First-principles data

Compound & Space group & System & Functional & Result \\
\hline
Ag$_{2}$CuAsS$_{4}$ & I-42m & - & HSE06 & theoretical least direct gap 1.29 eV; theoretical band gap with spin-orbit coupling 1.27 eV; density 4.68 g/cm³; energy above competing phases 37 meV/atom \\
CaPt$_{4}$Ga$_{2}$ & P4$_{2}$/mnm & - & GGA-PBEsol & magnetic moment 0.00 μB/atom \\
Ba$_{2}$Mn$_{2}$As$_{2}$O & C2/m & - & r²SCAN & bulk modulus 54 GPa \\
CoIrBe$_{2}$ & Fm-3m & (111)-oriented surface & r²SCAN & work function 4.53 eV \\